Calculations on a two-dimensional SnTe monolayer with the SnS-type lattice (fixed-cell homogeneous polarization reversal path at a biaxial strain of +1%) with r2SCAN+rVV10 (remark: not checked against measurements) yield a switching barrier of 16.50 meV per 4-atom cell.
With r2SCAN+rVV10, we obtain for a two-dimensional GeSe monolayer with the SnS-type lattice (fixed-cell homogeneous polarization reversal path at a biaxial strain of -1%) (remark: not checked against measurements; the gap closes away from the polar form, so it's sensitive to the k-mesh) a switching barrier of 367.58 meV per 4-atom cell.
Calculations on a two-dimensional GeS monolayer with the SnS-type lattice (fixed-cell homogeneous polarization reversal path at a biaxial strain of +1%) with r2SCAN meta-GGA (remark: not checked against measurements) yield a switching barrier of 698.79 meV per 4-atom cell.
Calculations on SnS-type monolayer SnS (at -2% strain along the zigzag axis with the other axis held, uniform polarization reversal at fixed lattice) with GGA-PBEsol (remark: not checked against measurements) yield a switching barrier of 1.79 meV per 4-atom cell.